Computed values

| Crystal | System | Method | Remark | log10(r_net / s⁻¹) per site at 150 °C, competing reactions neglected | log10(r_net / s⁻¹) per site at 250 °C, competing reactions neglected | log10(r_net / s⁻¹) per site at 350 °C, competing reactions neglected |
|---|---|---|---|---|---|---|
| amorphous Al2O3 with 7.2 OH/nm² | reaction [C2H3O2]* + Mo(C6H6)2 → [C2H3O2]Mo(C6H6)* + C6H6 at a full inhibitor layer of acetic acid (bound by AcOH + OH* → C2H3O2* + H2O; 5.4 per nm²), surface cell area 1.11 nm², p = 10 Pa | transition-state theory on r2SCAN+rVV10 | not checked against measurements; a structure isn't fully relaxed; from a constrained structure, not a true saddle; one patch of a glass that a learned potential made; the reference layer relaxed to a lower form; the slab has a lower form; with estimated vibrations | -13.0 | -9.9 | -8.0 |